Calculated properties

Calculations on a thin (001)-oriented layer of RhPt2Bi4 (≈12-Å-thick layer with the outermost Bi substituted by As, indices in the ordered crystal's lattice basis) with PBEsol yield a DOS within ~0.2 eV of E_F of 0.530 states/eV per atom.

With HSE06, we obtain for a (100) slab of orthorhombic Ti7Rh (Immm) (6.1 Å thin film) a work function φ of 3.48 eV.